Calculated properties

Q: What does r2SCAN give for a Sr2LaCu2GaO7(100) slab (Ima2, no. 46) (terminated by half a plane of La, with 2 O beneath) (remark: The ionisation energy lies outside the usual range, so it may be wrong)?
A: The calculated surface gap is 0.42 eV.

Q: What does r2SCAN give for a ZrNi4Sn(111) slab (F-43m, no. 216) (Sn-terminated, with Ni beneath)?
A: The E_vac − E_F is 4.64 eV.

Q: What does r²SCAN with HSE06 band edges give for the point defect V_F in RbNa2TmF6 (R3, no. 146) (site 9b at 0.01 0.34 0.13, in the growth that favours it most)?
A: The defect formation energy at the valence band maximum (q = +1) is -6.13 eV, the defect formation energy at the valence band maximum (q = 0) is 0.93 eV and the defect formation energy at the valence band maximum (q = -1) is 8.96 eV.

Task: estimate the r2SCAN result for a L10 TiGa(001) slab (Ti-terminated, with Ga beneath and, on the other side, Ga-terminated, with Ti beneath).
Answer: mean surface excess energy per unit area 2.40 J/m2 and average tensile surface stress (τ_11 + τ_22)/2 0.7 N/m

Task: estimate the HSE06 result for a NaAlP2S6(110) slab (Fdd2, no. 43) (terminated by 2 S (out of 6 S), with 4 S (out of 6 S) and P beneath, from the bulk band edges).
Answer: electron affinity χ 3.57 eV

Q: What does HSE06 give for Pt on Si's site in alpha-quartz SiO2 (P3221)?
A: The zero-phonon line (ZPL) for electron capture at q = 0 is 4.38 eV, the relaxation energy E_rel (electron capture, initial charge 0) is 1.13 eV, the mean phonon energy ħω for electron capture at q = 0 is 90 meV, the lower bound on the electron–phonon coupling strength (Huang–Rhys S) for electron capture at defect charge 0 is 12.5, the classical energy barrier to non-radiative electron capture by the defect in charge state 0 is 2.35 eV and the peak photon energy emitted if electron capture by the 0 charge state is radiative is 3.26 eV.

Q: What does r²SCAN with HSE06 band edges give for Ge vacancy in La2MgGeO6 (R-3) (in the growth that favours it most) (remark: further charges may be stable)?
A: The defect formation energy with E_F halfway between the VBM and CBM is 1.10 eV.

Task: estimate the r2SCAN result for SnVO2 (R-3m, no. 166).
Answer: average volume per atom 13.5 Å^3/atom

Task: estimate the HSE06 result for the point defect V_S in emplectite (BiCuS2) (site 4c at 0.38 0.25 0.68) (remark: further charges may be stable).
Answer: transition level ε(2+/0) measured from the VBM 0.44 eV and transition level ε(2+/0) measured down from the CBM 0.86 eV

Task: estimate the HSE06 result for the (001) surface plane of Ba5Bi2O9(O2) (C2, no. 5) (terminated by half a plane of O, with Ba, O and 2 O beneath, from the bulk band edges).
Answer: ionization potential (IP) 3.98 eV

Task: estimate the r²SCAN with HSE06 band edges result for the point defect C_O in SrAs2O6 (P-31m, no. 162) (in the growth that favours it most) (remark: further charges may be stable).
Answer: defect formation energy with E_F halfway between the VBM and CBM 5.53 eV

Task: estimate the r²SCAN with HSE06 band edges result for the point defect Zr_i in ZrSi2O6 (C2/c, no. 15).
Answer: unpaired electron count at charge +4 0.00, unpaired electron count at charge +3 1, unpaired electron count at charge +2 2, unpaired electron count at charge +1 3, unpaired electron count at charge 0 2 and unpaired electron count at charge -1 1

Q: What does HSE06 give for the point defect V_O in BaTe2O6 (Cmcm, no. 63) (site 16h at 0.24 0.11 0.04) (remark: further charges may be stable)?
A: The transition level ε(2+/0) measured from the VBM is 1.49 eV, the transition level ε(2+/0) measured down from the CBM is 1.84 eV, the transition level ε(0/2-) measured from the VBM is 2.05 eV and the transition level ε(0/2-) measured down from the CBM is 1.28 eV.

Q: What does r²SCAN+U give for a columbite NiNb2O6(100) slab (terminated by half a plane of Ni, with O beneath, from the bulk band edges)?
A: The ionization potential (IP) is 5.95 eV.

Q: What does r²SCAN with HSE06 band edges give for the point defect Al_B in Ba3Al(BO3)3 (R-3, no. 148) (in the growth that favours it most) (remark: further charges may be stable)?
A: The defect formation energy with E_F halfway between the VBM and CBM is 1.19 eV.

Task: estimate the r²SCAN+U result for a Sr2MnGe2O7(101) slab (P-42_1m, no. 113) (terminated by O (out of GeO2), with Sr, O, GeO (out of GeO2) and O beneath).
Answer: calculated surface gap 2.49 eV